Calculated properties

We ran DFT-r2SCAN on BiSc4Te3 [R-3m] and found that its intermediate principal plasma energy normalized to the largest is 1, its solar-weighted absorptance of a planar surface is 57 %, its T_vis (daylight, 10 nm thick film) is 53 %, its plasmonic quality factor −ε1/ε2 at 633 nm is 0.00, its power reflection coefficient at 633 nm is 31 % and its reflectance difference between polarizations at 633 nm is 4 points.
When Hf6C [P-31m] is calculated with DFT-r2SCAN, the intermediate principal plasma energy normalized to the largest is 0.76, the solar-weighted absorptance of a planar surface is 46 %, the T_vis (daylight, 10 nm thick film) is 21 %, the plasmonic quality factor −ε1/ε2 at 633 nm is 0.00, the power reflection coefficient at 633 nm is 50 % and the reflectance difference between polarizations at 633 nm is 4 points.
We ran r²SCAN+rVV10 on CaCuAl4 [Cmcm] and found that its intermediate principal plasma energy normalized to the largest is 0.84, its solar-weighted absorptance of a planar surface is 33 %, its T_vis (daylight, 10 nm thick film) is 13 %, its plasmonic quality factor −ε1/ε2 at 633 nm is 0.11, its power reflection coefficient at 633 nm is 63 % and its reflectance difference between polarizations at 633 nm is 8 points.
When Pd13Te2 [P-1] is calculated with DFT-r2SCAN, the intermediate principal plasma energy normalized to the largest is 0.93, the solar-weighted absorptance of a planar surface is 32 %, the T_vis (daylight, 10 nm thick film) is 23 %, the plasmonic quality factor −ε1/ε2 at 633 nm is 0.56, the power reflection coefficient at 633 nm is 67 % and the reflectance difference between polarizations at 633 nm is 4 points.
When wurtzite-stannite Ag2HgSnSe4 is calculated with r²SCAN+rVV10 (remark: only rough, in a semimetal), the intermediate principal plasma energy normalized to the largest is 0.55.
When PbHgS [Cmme] is calculated with r²SCAN+rVV10, the intermediate principal plasma energy normalized to the largest is 0.84, the solar-weighted absorptance of a planar surface is 58 %, the T_vis (daylight, 200 nm thick film) is 0.00 %, the plasmonic quality factor −ε1/ε2 at 555 nm is 0.00, the power reflection coefficient at 555 nm is 41 % and the reflectance difference between polarizations at 555 nm is 13 points.
We ran DFT-r2SCAN on Hf2ZrGe2 [P4/mbm] and found that its intermediate principal plasma energy normalized to the largest is 0.85, its solar-weighted absorptance of a planar surface is 48 %, its T_vis (daylight, 10 nm thick film) is 27 %, its plasmonic quality factor −ε1/ε2 at 633 nm is 0.00, its power reflection coefficient at 633 nm is 46 % and its reflectance difference between polarizations at 633 nm is 1 points.
When Hf [P6/mmm] is calculated with DFT-r2SCAN, the intermediate principal plasma energy normalized to the largest is 1, the solar-weighted absorptance of a planar surface is 43 %, the T_vis (daylight, 200 nm thick film) is 0.00 %, the plasmonic quality factor −ε1/ε2 at 555 nm is 0.00, the power reflection coefficient at 555 nm is 53 % and the reflectance difference between polarizations at 555 nm is 4 points.